Rh-Co compound RhCo<sub>5</sub> (No. 189); WC; DOS near E<sub>F</sub> (about ±0.2 eV): 0.992 states/eV per atom; spin polarisation of the electronic states near the Fermi level: -40.82 %; largest local spin magnetic moment μ<sub>spin</sub>: 1.770 μ_B
Pd8SeS (P-4), +1.6% uniaxial strain along [100], other dimensions held; r²SCAN; DOS near E<sub>F</sub> (about ±0.2 eV): 0.497 states/eV per atom; ΔE vs. the undeformed cell: 2.496 meV atom⁻¹; uniaxial stress σ (positive in tension): 3.219 GPa
Fe-Pt-Pd compound Fe<sub>3</sub>Pt<sub>2</sub>Pd (No. 123), moments aligned ↑↑↓; HSE06; DOS near E<sub>F</sub> (about ±0.4 eV): 0.337 states/eV per atom; spin polarisation of the electronic states near the Fermi level: -4.85 %; largest local spin magnetic moment μ<sub>spin</sub>: 3.497 μ_B; total energy with respect to the ferromagnetically initialised state: 157.8 meV per Fe atom
Ag<sub>2</sub>GeS<sub>2</sub>Se<sub>2</sub>Zn (No. 42); HSE06; enthalpy of formation: -0.43 eV/atom
CuFeBr2I2 (P1), +1% biaxial strain in the (010) plane; HSE06; total magnetic moment per atom: 0.00 μB/atom
FH<sub>4</sub>InNa<sub>2</sub>O<sub>4</sub> (No. 129); r²SCAN; electron band mass: 0.54 m0
PbReF6 (R-3); HSE06; calculated E<sub>g</sub>: 3.78 eV
rock-salt barium sulfide (No. 225), (111) biaxial strain, ε = +0.8%; PBEsol; a-axis length: 6.360 Å; mass density: 4.374 g/cm³; average nearest-neighbor distance: 3.180 Å; smallest first-neighbour distance of sulfur: 3.180 Å; maximum first-shell bond length around sulfur: 3.180 Å; (111) out-of-plane strain: -0.782 % [measured: unstrained BaS (Fm-3m): density 4.33 g/cm³ (x-ray); unstrained BaS (NaCl type, Fm-3m): a = 6.388 Å (294 K)]